Tc on Sn's site in rutile SnO2 (P42/mnm) (charge +1, spin 1, about C2h symmetry) was studied in DD-PBE0 on HSE06 geometries, where its integrated spin density summed over all O sites equals 0.33 electrons, its integrated spin density summed over all Sn sites equals 0.06 electrons and its integrated spin density summed over all Tc sites equals 1.61 electrons.
Within DD-PBE0 on HSE06 geometries, Pd substituting for Ti in rutile (titanium(IV) oxide) (q = -2, S = 1, near-D2h (mmm) point group) is found to have an integrated spin density summed over all O sites of 0.48 electrons, an integrated spin density summed over all Pd sites of 1.26 electrons and an integrated spin density summed over all Ti sites of 0.26 electrons.
Ru substituting for Zr in monoclinic zirconium(IV) oxide (P21/c, no. 14) (Q = +2, S = 1, ~C1) was studied in PBEsol on HSE06 geometries (remark: the ground state is unsure), where its integrated spin density summed over all O sites equals 0.80 electrons, its integrated spin density summed over all Ru sites equals 1.17 electrons and its integrated spin density summed over all Zr sites equals 0.03 electrons.